DFT results

According to DFT-r2SCAN, iridium (Fm-3m) (under [111] uniaxial tensile stress) (remark: past the first instability in r2SCAN) has a shortest Ir-Ir distance (among the unstrained crystal's neighbours, at the highest stress) of 2.65 Å and a longest Ir-Ir distance (among the unstrained crystal's neighbours, at the highest stress) of 3.02 Å.